## Cu2MoWO7 (No. 2)
PET-MAD-S 1.6 (machine-learned potential) results
Cu2Mo2O7–Cu2W2O7 mixing energy (P-1 endmembers as reference): -2.397 meV atom⁻¹